Computed values

When a nickel atom occupying an aluminum lattice site in AlAs (charge q = 0, 2S = 3) is calculated with DFT (PBEsol), the distance between Ni and its 4 nearest As neighbours is 2.34 Å and the Ni–As bond-stretching stiffness for each of the 4 As atoms closest to Ni is 5.1 eV/Å².